[MACE-MPA-0+D3(BJ) (machine-learned potential)] AgBO2 (C2/c): formation energy = -1.6 eV per atom
[PBEsol] In6Se3S5 (Cm): formation energy = -0.5 eV per atom